Sr3LaPt8 [Cm, No. 8], neutral La antisite on the Sr site (next to 1 La, 12 Pt and 3 Sr), vs. pure elements, 36 atoms/cell by r2SCAN+D3(BJ)+SOC (remark: doubtful: it includes the strain energy of another functional's geometry) -> E_f -0.7 eV
D019 WIr3, Cu replacing W, substituted fraction x = 1/6 by r2SCAN+D3(BJ) -> density of electronic states g(E) within roughly 0.4 eV on either side of the Fermi level 0.530 states/eV per atom
Pa3As4 [I-43d], P substituting for As, 1 in 16 by r²SCAN -> substitution energy E_sub -0.3 eV
Mg2C3 [C2/m, No. 12] by DD-RSH-CAM -> theoretical widest gap in the density of states around EF 2.611 eV, theoretical ε(lowest unoccupied) − ε(highest occupied) 2.611 eV
WMoRu5Co [Amm2, No. 38], neutral vacant Ru site (site 1 of 3), vs. pure elements, 32 atoms/cell by BEEF-vdW (remark: doubtful: it includes the strain energy of another functional's geometry) -> E_f 2.6 eV
ZrNi4P2 [P4_2/mnm, No. 136], (001) facet, 8.9 Å slab by LDA -> density of electronic states g(E) within roughly 0.2 eV on either side of the Fermi level 0.771 states/eV per atom
MnCr2TeO8 [Cmmm] by r²SCAN (remark: not the ground state) -> unit-cell edge length a 6.299 Å, lattice parameter b 6.452 Å, unit-cell edge length c 5.993 Å
ordered PbS0.125Se0.75Te0.125 [Cmmm, No. 65], Sb replacing Se (site 2 of 2), substituted fraction x = 1/12 by DD-r2SCANH -> theoretical widest gap in the density of states around EF 0.373 eV, theoretical ε(lowest unoccupied) − ε(highest occupied) 0.000 eV
In3PAs2 [I-4m2, No. 119] by r²SCAN -> electron effective mass 0.03 m_e
Al7As2Sb5 [R3m, No. 160], Ge replacing Al (site 3 of 7), substituted fraction x = 1/21 by BEEF-vdW (remark: doubtful) -> net spin magnetization integrated over the cell 0.334 μB, maximum atom-resolved spin moment 0.038 μB
FeSi-type RuSi [P213], Se substituting for Ru, 1 in 16 by r²SCAN -> substitution energy E_sub 4.4 eV
V6IrNi [Pm-3, No. 200], Mn replacing Ni, substituted fraction x = 1/4 by HSE06 -> substitution energy E_sub 1.1 eV
LiNbO3-type ZnSnO3 [R3c, No. 161], Te replacing Zn, substituted fraction x = 1/8 by r²SCAN (remark: doubtful) -> substitution energy E_sub 6.2 eV
MoNi4 [I4/m], (100) surface, 8.5 Å film by HSE06 -> workfunction 4.8 eV
Ti6Ni2N [C2/m, No. 12] by HSE06 (remark: doubtful: it includes the strain energy of another functional's geometry) -> ΔEf -0.6 eV/atom
Ca2Y2Au3 [R-3m, No. 166], (10-11) facet, 8.5 Å slab by LDA -> γ_surf 1.2 J/m^2